{"formula": "O on Se's site beside O on Se's site in the same plane in free-standing monolayer 2H-WSe2", "xc": "rev-vdW-DF2", "remark": "not checked against measurements", "E^f[D^0] with O2 gas and solid Se as reservoirs [eV]": -3.62}